| Compound | System | Theory | Result |
|---|---|---|---|
| the reactant complex of the gas-phase protolysis IrCl(CO)3 + H2O2 → Ir(OOH)(CO)3 + HCl | singlet | ωB97X-D3(BJ) | H-Cl distance (bond that the reaction forms) 2.30 Å; H-Cl Mayer bond order (bond that the reaction forms) 0.08 |
| post-reactive complex in the gas-phase reaction of NiCl2 with HI to give NiClI and HCl | triplet | ωB97X-D3(BJ) | H-Cl distance (bond that the reaction forms) 1.29 Å; H-Cl Mayer bond order (bond that the reaction forms) 0.93 |
| MoCl3F + HF → MoCl2F2 + HCl TS (protolysis, gas phase) | triplet path | ωB97X-D3(BJ) | H-Cl distance (forming bond) 1.82 Å; H-Cl Mayer bond order (forming bond) 0.26 |
| W(OH)2Cl4 + H2O → W(OH)3Cl3 + HCl TS (protolysis, gas phase) | singlet path | ωB97X-D3(BJ) | H-Cl distance (forming bond) 1.41 Å; H-Cl Mayer bond order (forming bond) 0.69 |
| pre-reaction complex of the gas-phase protolysis TaCl5 + CH3CH2OH → Ta(CH3CH2O)Cl4 + HCl | singlet | ωB97X-D3(BJ) | H-Cl distance (bond that the reaction forms) 2.57 Å; H-Cl Mayer bond order (bond that the reaction forms) 0.00 |